formula	space group	system	method	remark	result
w-aluminum nitride	-	interstitial N (N_i), charge +3, Cs symmetry	DFT (r2SCAN)	-	nitrogen–nitrogen bond distance in the defect centre 1.129 angstrom; net integrated spin magnetization 0 μB
reaction 1/3 AlH3(N(CH3)3)(g) + 1/4 [CuCl]4(g) → Cu(s) + 1/3 AlCl3(g) + 1/3 N(CH3)3(g) + 1/2 H2(g)	-	-	RPBE//rev-vdW-DF2	this method missed its lab check, putting depositions too far uphill	electronic contribution to the reaction energy -0.96 eV; Δ_rG at 200 °C, p_i = 1 bar for every gas -1.26 eV; Δ_rG at 300 °C, p_i = 1 bar for every gas -1.32 eV; Δ_rG at 400 °C, p_i = 1 bar for every gas -1.38 eV
AlOs	#221	freestanding 2.97-nm-thick (110)-oriented thin film, 14 atomic layers, 300 K, current along [1-10]	PBEsol + non-self-consistent spin-orbit coupling on rescaled r²SCAN geometries	not checked against measurements	width-normalized ballistic conductance at ΔE_F = -0.2 eV 34.2 G₀/nm; width-normalized ballistic conductance at ΔE_F = -0.1 eV 33.1 G₀/nm; width-normalized ballistic conductance at ΔE_F = +0.1 eV 31.3 G₀/nm; width-normalized ballistic conductance at ΔE_F = +0.2 eV 29.9 G₀/nm
ordered Hf0.5Zr0.5O2	#7	vacancy–Ga complex (V_O–Ga_Hf), on the O site with 2 Hf + 1 Zr neighbours at a mean 2.11 Å, net spin 0 μB at charge +1 and 1 μB at charge 0, in a metastable form at charge +1	DFT (r2SCAN)	one charge is never the lowest (negative U); such barriers missed their lab check, and real ones can be far lower	activation barrier for capture of an electron at charge +1, Marcus model 0.00 eV